| compound | symmetry | functional | remark | result |
|---|---|---|---|---|
| Bi1 F5 Ge1 | C2/c | WC | - | electron effective mass m* 0.52 m0 |
| NaAlS2 | R-3m | r²SCAN | doubtful | hole effective mass (harmonic mean over directions) 0.795 m0 |